{"compound": "amorphous InGaZnO4 of low density (4.75 g/cm³)", "system": "Zn atom (neighbours O at 1.89, 1.91, 1.96 and 2.16 Å; nearest metal In at 3.10 Å; 4.48 Å from the defect) at interstitial H (charge 0; as H on metal; nearest metals Zn at 1.7 Å, In at 2.6 Å, In at 2.8 Å, In at 3.0 Å and Ga at 3.2 Å)", "method": "HSE06 on r²SCAN geometries", "remark": "a learned potential made the glass; the structure isn't a minimum in HSE06; the isotropic part lacks core polarization; this form is never the stable one in HSE06", "Fermi contact term a_iso for ⁶⁷Zn [MHz]": -0.5, "⁶⁷Zn hyperfine coupling Axx (smallest-magnitude principal value) [MHz]": -1.1, "principal value of A(⁶⁷Zn) with the second-largest magnitude [MHz]": 1.2, "⁶⁷Zn hyperfine principal value (largest in magnitude) [MHz]": -1.6}
{"compound": "clean W(110)", "system": "reaction [S]* + HfCl4 → Cl* + [S]HfCl3* at a full inhibitor layer of butanethiol (bound by BuSH → C4H9* + S* + ½ H2; 2.7 per nm²), slab cell with a surface area of 1.48 nm²", "method": "rev-vdW-DF2//r²SCAN+rVV10", "remark": "not checked against measurements", "adsorbed-product state energy with respect to the isolated reactants [eV]": -0.50, "overall reaction energy, separated reactants to separated products [eV]": 4.00}
{"compound": "clean TiO2(110) (rutile)", "system": "etch step CCl4(g) → CCl2 (on 1 O) + 2 Cl (each on 1 Ti) (CCl4 breaking its C-Cl bond), A = 1.15 nm² per surface cell", "method": "transition-state theory on RPBE//r²SCAN+rVV10", "remark": "not checked against measurements; sensitive to the slab's thickness; the saddle may be that of another motion", "log10 of the reaction rate per free site (s⁻¹) from the gas at 1 Torr and 25 °C": -24.4, "log10 of the reaction rate per free site (s⁻¹) from the gas at 1 Torr and 250 °C": -13.1, "log10 of the reaction rate per free site (s⁻¹) from the gas at 1 Torr and 600 °C": -6.8}
{"compound": "gas-phase ion-pair formation e⁻ + triazole → C2H2N3⁺ (SMILES C1=NC=N[N]1) + H⁻ + e⁻", "system": "parent molecule: 1,2,4-triazole", "method": "PBE0-D3(BJ)//ωB97X-D3(BJ)", "remark": "not checked against measurements; a ground state's spin is unsure", "thermodynamic threshold energy at 0 K [eV]": 14.16}
{"compound": "reaction producing GaCl(OH)2(H2O) plus Zn(OH)2(H2O)2 from Zn(OH)(OGa(OH)2(H2O))(H2O)2 and HCl in aqueous medium", "system": "non-ionized species at 1 mol·L⁻¹ in pure water, solvent not modeled explicitly", "method": "PBE0-D3(BJ)/SMD//B3LYP-D4", "remark": "checked against only a few measurements", "free energy of reaction ΔGr (T = 25 °C) [kJ/mol]": 2.3}
{"compound": "Si(SiH3)3-H + H2O (aqueous Si–H cleavage, H3PO4-assisted, Si cluster model)", "system": "3 additional explicit water molecules, 1 M etchant, direct pathway without adduct formation", "method": "ωB97M-V/SMD//B3LYP-D4", "remark": "this method missed its lab check", "ΔG‡ at 25 °C (maximum rise in G from the reactants or any prior minimum) [kJ/mol]": 148.3, "log10(k_Eyring/s⁻¹) per bond at 25 °C with 1 mol/L etchant": -13.2, "log_10 of the per-bond second-order Eyring rate constant (M⁻¹ s⁻¹) at 25 °C in the dilute limit": -13.2}
{"compound": "reaction of H3O⁺(aq) with the AlAs model cluster AlCl2(H2O)-AsH2 that hydrolyzes the Al–As bond", "system": "hydrolysis in 1 M etchant with 3 extra explicit solvent waters", "method": "ωB97M-V/C-PCM//B3LYP-D4", "remark": "this method missed its lab check; includes the metal's uptake of water; the metal may hold too few waters", "ΔG(separated reactants → reactant complex) at 25 °C [kJ/mol]": 34.0, "free energy of TS1 (H transfer) relative to isolated reactants at 25 °C [kJ/mol]": 49.8, "free energy of the intermediate with respect to the isolated reactants at 25 °C (bond unbroken, no new group on the metal center except water) [kJ/mol]": -63.7, "G_rel of the product complex (25 °C, reference: infinitely separated reactants) [kJ/mol]": -71.1}
{"compound": "bixbyite In2O3", "space_group": "Ia-3", "system": "interstitial N, charge 0, spin 1/2, about C1 symmetry, nucleus: In with 5 O at 2.11 to 2.21 Å and 1 N at 2.40 Å, 2.4 Å from the atom with the most spin", "method": "r²SCAN on HSE06 geometries", "remark": "the sign means little, as η is near 1", "indium-115 quadrupole coupling constant eQV_zz/h [MHz]": 96.7}
{"compound": "amorphous In-Zn oxide (In:Zn = 1:3)", "system": "Zn atom (neighbours O at 1.93, 1.95, 1.97 and 2.16 Å; nearest metal Zn at 2.98 Å; 2.23 Å from the defect) at interstitial H (charge +1; as a hydroxyl; nearest metals Zn at 2.2 Å, Zn at 2.3 Å, In at 2.7 Å, In at 2.8 Å and Zn at 2.9 Å)", "method": "HSE06 ΔSCF on r²SCAN geometries", "remark": "not checked against measurements; a learned potential made the glass; without the cell's charged background, about 0.2 eV higher per unit of positive charge", "Zn 2p XPS binding energy shift vs. the mean over Zn atoms in the defect-free film [eV]": 0.12}
{"compound": "insertion TiF4(g) + SiF2(g) → Ti(SiF3)F3(g)", "method": "PW6B95-D3(BJ)//ωB97X-D3(BJ)", "remark": "the same calculation in ωB97M-V missed its lab check on transition metals' reaction enthalpies", "enthalpy of reaction at 298 K [kJ/mol]": -77.1}
{"compound": "gas-phase reaction SbH2(tBu) → SbH + isobutane", "method": "transition-state theory on CCSD(T)//PBE0-D3(BJ)", "remark": "not checked against measurements; the products need a change of spin", "log10[k∞(200 °C)/s⁻¹]": -6.1, "log10[k∞(300 °C)/s⁻¹]": -2.7, "log10[k∞(400 °C)/s⁻¹]": -0.3}
{"compound": "C_i at the fcc Cu asymmetric Σ75 (3 -4 0)/(2 -11 10) GB (52.2° misorientation)", "system": "ML-potential energy ranking 64 of 70 (1 = lowest energy), solute loading 1.04 atoms per nm²", "method": "LAK + Landauer transport", "remark": "the same calculation in r2SCAN missed its lab check on pure metals' clean boundaries; may depend on the cell's size; may not be converged", "solute contribution to the specific grain boundary resistance [fΩ m²]": 0.070, "resistance-area product [fΩ m²]": 0.272, "R̄ [%]": 24.1, "areal Landauer conductance [×10¹⁵ S/m²]": 0.8852}